vdW-DF-C09 run on KOsF6 (R-3), (11-20) surface, 3.8 Å film finished: largest spin moment on one atom = 1.960 μB